Computed values

[DFT (r2SCAN)] HfZrTi2O8 in Cm: average electron effective mass = 0.94 mₑ
[PET-MAD-S 1.6+D3(BJ) (machine-learned potential)] C14H30Cl2N4O8 in P1, at p = 3 GPa: lowest zone-centre optic mode frequency (negative when imaginary) = 34.25 cm⁻¹
[PBEsol+DMFT] HfTi3C3Si in R3m, under uniaxial strain of +1% in the [0001] direction, other dimensions fixed: max. long-lived d moment (PM state) = 0.071 Bohr magnetons, max. instantaneous d moment = 1.532 Bohr magnetons, quasiparticle mass renormalization = 1.082
[hybrid DFT (HSE06)] Nb2Co3Al in P4/mmm: electronic DOS in a window of about ±0.2 eV centered on the Fermi energy = 0.448 states/eV per atom